Simulation summary

Crystal; Space group; System; Theory; Vacuum work function [eV]
Rh3Cu; I4/mmm; (110) surface; r²SCAN; 4.7
BaPd5(21-30); P6/mmm, no. 191; -; r²SCAN; 3.6
ThAl2; P6/mmm; (11-22) surface; r²SCAN; 3.8
KTh2Te3(0001); P-3m1, no. 164; -; r²SCAN; 1.3